| compound | system | method | remark | result |
|---|---|---|---|---|
| amorphous SiO2 with 4.1 OH/nm² | reaction O-H* + O-SiHCl2* → (O)2SiHCl* + HCl (later ligand exchange; following O-H* + SiHCl3 → O-SiHCl2* + HCl; the grafted Si is bonded to one O of the surface), lateral cell area of 1.45 nm² | ωB97M-V//r2SCAN+rVV10 with a CCSD(T) cluster correction | r2SCAN+rVV10 missed its lab check on barriers; one patch of a glass that a learned potential made | kinetic barrier, largest minimum-to-TS energy rise 1.22 eV; ΔE‡_rev, largest rise from a minimum to a saddle 1.33 eV |
| a-ZrSiO4 | reaction Zr-O + NH3 → Zr-NH2 + H-O of one molecule with one Zr-O bond, at one representative 2.24 Å Zr–O bond, attacked Zr coordinated by 6 O, leaving O by 1 Si and 2 Zr at 106° and 129° to that bond | r2SCAN+rVV10 | barely checked against measurements; a learned potential made the glass; other bonds change too; probably about 0.2 eV too low, to judge by coupled cluster on molecules; the search is unsure in glasses with a metal; includes the molecule's move from another atom, where it may react more easily; the attacked bond doesn't fully break | reaction barrier measured from the molecule's most stable state beside the bond 3.53 eV |
| clean (0001) surface of Co | reaction Pt(MeCp)Me3 → Pt(MeCp)Me2* + Me* (dissociative adsorption), lateral cell area of 0.84 nm² | RPBE//r2SCAN+rVV10 | r2SCAN+rVV10 missed its lab check on barriers | activation energy with respect to the adsorbed reactant 0.55 eV; ΔETS with reactants at infinite separation as reference 1.06 eV; barrier for the reverse reaction 0.60 eV; overall kinetic barrier (largest cumulative energy climb between any state and a later one) 1.06 eV |
| bare Pt(111) | reaction O2 → O* + O* (dissociative adsorption), 1.07 nm² cell | rev-vdW-DF2//r2SCAN+rVV10 | r2SCAN+rVV10 missed its lab check on barriers; its electronic state is in doubt | activation energy with respect to the adsorbed reactant 0.37 eV; ΔETS with reactants at infinite separation as reference -0.35 eV; barrier for the reverse reaction 0.38 eV; overall kinetic barrier (largest cumulative energy climb between any state and a later one) 0.37 eV |
| clean GaAs(110) | reaction CBr4(g) → CBr3* + Br* (dissociative adsorption; CBr3 goes to the As atom and Br to the Ga atom) at two top atoms that face each other across a trough (bare Ga and bare As), 1.35 nm² cell | RPBE//r2SCAN+rVV10 | r2SCAN+rVV10 missed its lab check on barriers; a spin crossing wasn't calculated | activation energy with respect to the adsorbed reactant 0.30 eV; ΔETS with reactants at infinite separation as reference 0.71 eV; barrier for the reverse reaction 1.00 eV; overall kinetic barrier (largest cumulative energy climb between any state and a later one) 0.71 eV |
| bare anatase TiO2(001) | etch step CH2F2(g) → CH2 (on 2 O) + 2 F (each on 1 Ti), with the surface's Ti-O and Ti-O parted (CH2F2 breaking its C-F bond), 1.28 nm² cell | RPBE//r2SCAN+rVV10 | not checked against measurements; the surface is metastable, as it has a lower form | reaction barrier with respect to the adsorbed reactant 0.59 eV; saddle-point energy relative to the separated reactants 0.77 eV; reverse activation barrier, Ea,rev 4.26 eV; overall barrier height, max(Ej − Ei) for state j after state i 0.77 eV |
| H-Si(110) surface with each top Si atom singly terminated | etch step (*Si)(*SiH)Si(OH)2 + H2O(g) + H2O(g) → (*Si)Si(OH)3 + *SiH2 + H2O(g) (H2O breaking the Si-Si chain bond, with a second H2O as the proton's relay; once the site has reacted with 1 H2O), 1.25 nm² slab model | HSE06-D3(BJ)//r2SCAN+rVV10 | r2SCAN+rVV10 missed its lab check on barriers | reaction barrier measured from the adsorbed initial state 1.96 eV; saddle-point energy relative to the separated-reactant asymptote 1.00 eV; ΔE‡_rev (adsorbed products → TS) 1.35 eV |
| unpassivated TiN(100) surface | reaction WF6 → WF5* + F* (dissociative adsorption), lateral cell area of 1.16 nm² | r2SCAN+rVV10 | this method missed its lab check on barriers; its electronic state is in doubt; the path was followed in a higher electronic state | activation energy with respect to the adsorbed reactant 0.54 eV; ΔETS with reactants at infinite separation as reference -3.12 eV; barrier for the reverse reaction 1.87 eV |